Computed values

Q: What does r²SCAN+rVV10 give for w-ZnO with 4.17% Ce and 4.17% compensating vacancies on the cation sublattice (stress-free, one quasi-random Zn44Ce2O48 cell)?
A: The effective coordination number of Zn is 4.0, the mean bond length of Zn is 1.965 Å, the effective coordination number of Ce is 5.0, the mean bond length of Ce is 2.239 Å, the effective coordination number of O is 3.8 and the mean bond length of O is 1.972 Å.

Task: estimate the r²SCAN+rVV10 result for planar-constrained hexagonal h-Al$_{0.75}$Sc$_{0.25}$N with 8.33% of the cations replaced by Zn and 8.33% by Zr (stress-free, one quasi-random Al28Sc12Zr4Zn4N48 cell).
Answer: effective coordination number of Zn 4.5, mean bond length of Zn 2.110 Å, effective coordination number of N 4.4 and mean bond length of N 2.020 Å